First-principles data

Sc3CoPb3Ge2 [P-62m] (on the lattice of Sc3CoGa3Ge2) was studied in DFT-LDA, where its average DOS within approximately ±0.2 eV of the Fermi level equals 0.599 states/eV per atom.